r²SCAN gives F₃Ir in #167 a conduction-band density-of-states effective mass of 11 m_e, a conduction band effective density of states Nc at 300 K of 8.8e+20 cm⁻³, a gap to the next-higher conduction band of 0.11 eV, a hole effective mass mp* of 2.7 m_e, a hole density-of-states effective mass of 2.4 m_e and an effective valence band density of states (300 K) of 9.6e+19 cm⁻³.
r²SCAN predicts that AlHf₄Si in #97 has an average Bader volume of Hf of 18.5 Å3, an average Bader volume of Al of 17.8 Å3 and an average Bader volume of Si of 24.3 Å3.
r²SCAN gives Mg₂N₂Zn in #12 a C46 of -1.0 GPa.
HSE06 predicts that B₃FO₁₀Pb₆ in #57 has a calculated Eg^dir of 3.85 eV, a calculated fundamental gap including spin–orbit effects of 3.67 eV and a calculated minimum vertical band gap in the presence of SOC of 3.67 eV.
r²SCAN predicts that La(HCO₂)₃ in #160 has a C 2p orbital occupancy per atom of 1.9, an occupied C 2p band center relative to the valence band maximum of -5.66 eV, an O 2p orbital occupancy per atom of 4.6 and an occupied O 2p band center relative to the valence band maximum of -2.87 eV.
r²SCAN predicts that TiTa2P in Cmcm has an average Bader charge of Ti of 1.19 e, an average Bader charge of Ta of 0.31 e and an average Bader charge of P of -1.82 e.
r²SCAN gives Ru₃Ta₅ in #65 a closest Ta–Ru contact distance of 2.72 Å and a NN Ta–Ta separation of 2.76 Å.
r²SCAN gives Al₄Ca₂MgPd₃ in #115 an energy width ΔE of the hyperbolic window of 0.00 eV and an interband ε2 averaged over 800–2500 nm of 39.